Simulation summary

tetragonal Cr2Pt4NiPd (space group I4/mmm) | HSE03 | calculated energy gap 0.00 eV
Ta2Cr3Mn (space group R-3m) | MACE-MPA-0 (machine-learned potential) | K0 236 GPa
hexagonal CsNaTe (space group P-6m2) | DFT (PBEsol) (remark: without LO-TO splitting) | top zone-centre optical mode 193 cm-1
orthorhombic PtPd2 (space group Cmcm), ε_[001] = -1.5%, uniaxial | r2SCAN meta-GGA | volume 15.0 Å³/atom
trigonal ordered ZnSe0.25Te0.75 (space group P3m1) | r2SCAN meta-GGA | calculated density 5.537 g/cc | mean nearest-neighbor separation 2.573 angstrom | a-axis length 4.240 angstrom | length of lattice vector c 13.93 angstrom | mean Zn-site bond distance (CN = 4) 2.603 angstrom
Rb2SnCl6 (space group P-3m1) | SOGGA | formation energy per atom -1.51 eV/atom [experimental value: Rb2SnCl6 (Fm-3m): formation enthalpy = -1529 kJ/mol (single crystal, 298 K)]
monoclinic silicon(IV) sulfide (SiS2) (space group Cc) | PET-OMAD-S (machine-learned potential) | K0 26 GPa
trigonal ordered Zr0.5Ti0.5N (space group P-3m1) | PET-OMat-S (machine-learned potential) | formation energy per atom -1.66 eV/atom
monoclinic Cu3AsO2Se2 (space group C2) | HSE06 hybrid DFT | N(E) within ~0.2 eV of EF 0.420 states/eV per atom
orthorhombic SrAgIn (space group Imm2) | r²SCAN+rVV10 | calculated energy gap 0.00 eV
cubic YPdAg4 (space group F-43m), using the CaPdAg4 cell parameters | r²SCAN+SOC | N(E) within ~0.2 eV of EF 0.637 states/eV per atom
chalcopyrite cadmium germanium diphosphide | HSE06 hybrid DFT | formation energy per atom -0.17 eV/atom [experimental value: formation enthalpy = -97.2 kJ/mol]
rhombohedral Ge3C (space group R-3m) | HSE06 hybrid DFT (remark: doubtful: it includes the strain energy of another functional's geometry) | formation energy per atom 0.59 eV/atom
monoclinic Sc2VC2 (space group C2/c) | r²SCAN+SOC | volume 13.6 Å³/atom
monoclinic Ge4Sn2S4TeSe (space group Cm), (001) in-plane biaxial strain of -1.5% | r2SCAN meta-GGA (remark: doubtful: it relaxed to a cell whose proportions differ from the given one's by over 8%) | volume 23.9 Å³/atom
monoclinic InGaSbAs (space group Cc) | r²SCAN+SOC | volume 28.5 Å³/atom